trigonal Rb3ClBr2 (space group P-3m1) was studied in DFT-r2SCAN, where its formation energy equals -2.13 eV/atom.
Within DFT-r2SCAN, TaS (space group P-6m2) is found to have a formation energy of -0.79 eV/atom.